First-principles data

We ran harmonic transition-state theory on r²SCAN+rVV10//rev-vdW-DF2 on SiF₃CH₃(ads) → CH₃(ads) + SiF₃(ads) on mixed-terminated (Si/Ti) Ti₅Si₃(0001) (remark: the same calculation in rev-vdW-DF2 missed its lab check on barriers; run without spin, with rev-vdW-DF2's change with spin added; the program warned about an electronic state) and found that its log10(k1/s⁻¹), forward step, T = 200 °C is 2.5, its log10(k1/s⁻¹), forward step, T = 300 °C is 4.3, its log10(k1/s⁻¹), forward step, T = 400 °C is 5.6, its log10 of the site-normalized backward rate constant in s⁻¹ at unit coverages, 300 °C is -4.6 and its log10 of the reactive sticking probability at 300 °C is -0.2.